DFT results

- MnGa2Br4Cl4 [C2/m, #12]: r2SCAN+U+rVV10 me* (2° from a*) 0.46 m₀, effective electron mass in the b direction 0.53 m₀, electron effective mass me* at 2° from c 0.82 m₀
- FeClO2 [P2/c, #13]: r2SCAN+U electron effective mass at 5° from the a axis 1.1 m₀, effective electron mass in the b direction 4.2 m₀, electron effective mass along a direction 5° from the reciprocal axis c* 12 m₀